First-principles data

According to SOGGA, hexagonal GdPd$_2$Ga$_3$ (space group P6/mmm, #191) has a cell volume per atom of 17.0 Å^3/atom.
At the rev-vdW-DF2 level, ZrSnSe4 (space group C2/m) shows a near-Fermi-level density of states (DOS, window half-width ≈ 0.2 eV) of 0.302 states/eV per atom.
At the r2SCAN meta-GGA level, Zr at the Ca position in tetragonal CaLa$_5$ (space group P4/mmm, #123) (site fraction 1/4) shows a ΔE$_{sub}$ of 0.83 eV.
At the rev-vdW-DF2 level, 4Hb-TaSe2 (space group P63/mmc) shows a near-Fermi-level density of states (DOS, window half-width ≈ 0.4 eV) of 0.549 states/eV per atom.
According to r2SCAN meta-GGA, the tetragonal NbNi$_2$Al(110) surface (space group P4/mmm, #123) (t$_{film}$ = 17.6 Å) has a near-Fermi-level density of states (DOS, window half-width ≈ 0.2 eV) of 0.635 states/eV per atom.
At the r2SCAN meta-GGA level, a sheet of Ta2MoS5Se shows a near-Fermi-level density of states (DOS, window half-width ≈ 0.4 eV) of 0.565 states/eV per atom.
According to mBEEF, monoclinic Y$_2$Ge$_3$ (space group C2/m, #12) has a near-Fermi-level density of states (DOS, window half-width ≈ 0.4 eV) of 0.352 states/eV per atom.
At the GGA-PBEsol level, monoclinic In$_4$AlN$_5$ (space group Cm, #8) shows a cell volume per atom of 14.3 Å^3/atom.
At the DFT-LDA level, monoclinic Ti$_2$V$_3$Si$_4$ (space group P2$_1$/c, #14) shows a near-Fermi-level density of states (DOS, window half-width ≈ 0.4 eV) of 0.555 states/eV per atom.
According to PET-OMat-S (machine-learned potential), the (110) surface of MnCo2Al3 (space group P4/mmm) (8.0 Å film) has an E$_{surf}$ of 1.97 J/m^2.
According to HSE06 hybrid DFT, the monoclinic CdZn$_4$S$_2$Te$_3$(010) surface (space group Cm, #8) (t$_{film}$ = 8.3 Å) has an E$_{surf}$ of 0.27 J/m^2.
According to HSE06 hybrid DFT, monoclinic K$_2$Ir$_2$Te$_3$Se (space group Cm, #8) has a calculated energy band gap of 1.68 eV.